Calculated properties

Within GGA-PBEsol, (Zn, O)-codoped rock-salt Al₀.₇₅Sc₀.₂₅N with 4.17% of the cations replaced by Zn and 4.17% of the anions by O (fully relaxed, single Al₃₄Sc₁₂Zn₂N₄₆O₂ SQS) (remark: the same calculation in r2SCAN+rVV10 missed its lab check) is found to have an energy referenced to the wurtzite polymorph of 99.2 meV per formula unit.

Within HSE06 on r²SCAN geometries, SiGe (F-43m) with 6.25% of the Si atoms replaced by Pb (1.5×10²¹ cm⁻³) (long-range-ordered alloy, regularly spaced neutral dopants, constrained to the pristine r2SCAN cell, no SO coupling) (remark: this method missed its lab check) is found to have a calculated Eg(doped) − Eg(undoped), taken between host-like band edges of -0.115 eV.

Within rev-vdW-DF2//r²SCAN+rVV10, tricarbonyl(trimethylenemethane)ruthenium adsorbed on a full inhibitor layer of acetic acid (bound by AcOH → C2H3O2* + ½ H2; 6.8 per nm²), less one molecule per cell, on Co (0001), bare (1.47 nm² surface unit cell) (remark: not checked against measurements) is found to have an adsorption energy of the intact molecule, negative when bound of -0.60 eV.

Within r²SCAN+rVV10, a surface N atom (bonded to 2 H and Si, and to Cl of the adsorbate; level with the adsorbate-free surface's top heavy atom) beside intact adsorbed ClF3 on β-Si3N4(0001) with 6.0 NH2 and 6.0 NH per nm² (coverage 0.67 per nm²) (remark: at best metastable, as a reacted form is lower) is found to have a d_N-H of 1.02 Å, a d_N-Si of 1.81 Å and a N–Cl bond length to the adsorbate of 2.04 Å.

the reaction Ta(CH3O)2(NH)* → Ta(CH3O)2* + NH* on N-terminated ε-TaN(10-11) was studied in harmonic transition-state theory on optB88-vdW//rev-vdW-DF2 (remark: the same calculation in rev-vdW-DF2 missed its lab check on barriers), where its 200 °C forward rate constant, log10(k/s⁻¹) equals 2.7, its 300 °C forward rate constant, log10(k/s⁻¹) equals 4.5, its 400 °C forward rate constant, log10(k/s⁻¹) equals 5.9 and its log10 of the reverse reaction rate per site in s⁻¹ at unit coverages and 300 °C equals 7.8.

perovskite BaTiO₃ with 7 Ti replaced by Zr in a supercell of 8 formula units (single SQS, zero stress, space group P1, pseudocubic axes with a ≤ b ≤ c) was studied in GGA-PBEsol (remark: not checked against measurements; functionals disagree on whether it's polar; includes local shifts around the defects), where its site-averaged Ti polar displacement δa equals 0.040 Å, its avg. Ti polar shift ∥ b equals 0.045 Å and its average c-axis polar displacement of titanium atoms equals 0.043 Å.

An O atom (bonded to 2 In and 2 Zn; 3.76 Å from the defect) at interstitial H (charge +1; as a hydroxyl; nearest metals Zn at 2.3 Å, Zn at 2.4 Å, Zn at 2.4 Å, Zn at 2.5 Å and Zn at 2.9 Å) in amorphous ternary oxide containing indium and zinc in a mole ratio of 1 to 5 was studied in r2SCAN meta-GGA (remark: such values missed their lab check; a learned potential made the glass; includes a lasting rearrangement of the glass), where its NQCC C_Q for ¹⁷O equals -2.52 MHz and its quadrupolar asymmetry parameter ηQ equals 0.37.

Ca on Rh's site at the coherent twin boundary on (111) in Rh (Fm-3m) was studied in r2SCAN meta-GGA (remark: not checked against measurements), where its E_seg at the site nearest the fault plane, negative for binding equals -0.087 eV and its E_seg at the most stable site near the fault, negative for binding equals -0.123 eV.